| Formula | Case | Method | Remark | Initial-state Ga 1s binding-energy shift (relative to its element's mean in the defect-free film) [eV] | Initial-state Ga 1s binding-energy shift (relative to the same atom without the defect) [eV] |
|---|---|---|---|---|---|
| reduced-density amorphous InGaZnO₄ (ρ = 4.75 g cm⁻³) | Ga atom (bonded to 4 O; 3.09 Å from the defect) at an O vacancy holding two H (charge +2; as one H on metal and a hydroxyl; the missing O was bonded to 1 In, 1 Ga and 1 Zn; nearest metals Ga at 1.8 Å, In at 2.1 Å, Zn at 2.6 Å, Ga at 3.1 Å and Zn at 3.8 Å) | r2SCAN | not checked against measurements; a learned potential made the glass; without the cell's charged background, about 0.2 eV higher per unit of positive charge; with the core hole its sign may differ | 0.10 | -0.06 |